Simulation summary

orthorhombic perovskite MgGeO₃ was studied in r2SCAN meta-GGA, where its ΔH_f equals -2.17 eV atom⁻¹. As measured, MgGeO3 (phase not stated) has a formation enthalpy of -1208.3 kJ/mol (298 K). Within r2SCAN+rVV10, Ag₂GaIO₆ in R3̄ is found to have a ρ of 7.52 g/cm³, an E_compound − E_competing phases of 123 meV/atom and a cohesive energy of 3.45 eV atom⁻¹. Within r2SCAN meta-GGA, beta-MnB(110) is found to have a surface formation energy of 2.82 J m-2. NiMoO₄ in P4̄2₁m was studied in r2SCAN+U, where its ΔH_f equals -1.69 eV atom⁻¹. Experimentally, NiMoO4 (C2/m) has a formation enthalpy of -251.3 kcal/mol (298 K). W9C in C2/m was studied in r2SCAN meta-GGA, where its ρ equals 18.67 g/cm³, its cohesive energy equals 7.89 eV atom⁻¹ and its DOS at E_F equals 0.38 per eV per atom. Within r2SCAN+DMFT at 600 K with a fixed double counting, paramagnetic, TiMnGe in P6̄2m (double counting: fixed, bands: r2scan, kelvin: 600) is found to have a DMFT bandgap E_g in the PM phase of 0.0 eV, a long-time μ_loc (DMFT) of 1.35 μB and a DMFT instantaneous local magnetic moment of 2.38 μB. MnFe₂IrO₆ in Ibca was studied in r2SCAN+U, where its mean atomic volume equals 10.7 A^3/atom. Within r2SCAN meta-GGA, CuZn(201) in P2₁3 is found to have a workfunction of 4.64 eV. BiSbO₂Se in I4mm was studied in HSE06 hybrid DFT, where its calculated direct band gap equals 1.99 eV. Within r2SCAN meta-GGA, the (10-14) surface of O3-type NaCrS2 in R-3m is found to have a surface formation energy of 0.54 J m-2. Mn2WO6 in P321 was studied in r2SCAN+U, where its ρ equals 6.66 g/cm³ and its E_compound − E_competing phases equals 57 meV/atom. Within r2SCAN+U, NaNiPO₄ in Fdd2 is found to have a ΔH_f of -2.15 eV atom⁻¹. Within r2SCAN meta-GGA, CrRu in Pmma is found to have a total magnetic moment per atom of 0.00 μ_B/atom. Cr₂Mo₂N₃ in P3̄m1 was studied in r2SCAN meta-GGA, where its total magnetic moment per atom equals 0.00 μ_B/atom. Within r2SCAN meta-GGA, Mn₃Co₂Ge₅ in P3m1 is found to have a ΔH_f of -0.07 eV atom⁻¹. Within r2SCAN meta-GGA, Re₅Tc₄Ge in Amm2 is found to have a mean atomic volume of 14.4 A^3/atom. P₃O₇(100) in Pnma was studied in r2SCAN+rVV10, where its surface formation energy equals 0.17 J m-2. LaW₂As₅ in P2₁/c was studied in r2SCAN+rVV10, where its total magnetic moment per atom equals 0.00 μ_B/atom. Within r2SCAN+rVV10, AgAl₂SbSe₂(001) in I4̄m2 is found to have a surface formation energy of 0.39 J m-2. Sn₃NbTe₅ in P1 was studied in r2SCAN+rVV10 (remark: the magnetic order is undecided), where its maximum magnetic moment on an individual atom equals 0.56 μB, its net magnetization equals 0.04 T, its abs((N_↑ − N_↓)/(N_↑ + N_↓)) at E_F equals 34 % and its ferromagnetic stabilization energy relative to the lowest competing magnetic order equals 0.0 meV per magnetic atom. Al4GeC2 in Fd-3m was studied in r2SCAN meta-GGA, where its ΔH_f equals -0.10 eV atom⁻¹. C₂₈H₂O₁₀N₂₈S₄ in C2/m was studied in HSE06+D3, where its total magnetic moment per atom equals 0.00 μ_B/atom. ZrNb2O7 in P212121 was studied in r2SCAN+rVV10, where its calculated bandgap energy equals 2.92 eV. LiCo₂Si(210) in Fm3̄m (no spin) was studied in r2SCAN meta-GGA, where its surface formation energy equals 2.44 J m-2. CuVF3 in R-3c was studied in r2SCAN+U, where its maximum magnetic moment on an individual atom equals 2.28 μB, its net magnetization equals 0.00 T and its ferromagnetic stabilization energy relative to the lowest competing magnetic order equals -2 meV per magnetic atom. Ba₄Lu₂O₄(O₂)₃ in P1̄ was studied in HSE06 hybrid DFT, where its calculated bandgap energy equals 4.66 eV. Within r2SCAN meta-GGA, ZrSnSiO₆ in P2/c is found to have a total magnetic moment per atom of 0.00 μ_B/atom. Th₂GaAs(001) in I4₁/amd was studied in r2SCAN+rVV10, where its workfunction equals 3.72 eV. Within r2SCAN+U+rVV10, Co₅TeO₈ in R3̄m is found to have a mean atomic volume of 11.1 A^3/atom. Within r2SCAN meta-GGA, GaGe₂As in R3m is found to have a ρ of 5.26 g/cm³, an E_compound − E_competing phases of 24 meV/atom and a cohesive energy of 3.57 eV atom⁻¹. Within r2SCAN meta-GGA, Hf₂Ta₂HgSi(100) in F222 is found to have a surface formation energy of 2.19 J m-2. Mn₅Ga₂O₈ in I4̄2m was studied in r2SCAN+U, where its ρ equals 4.47 g/cm³ and its E_compound − E_competing phases equals 114 meV/atom.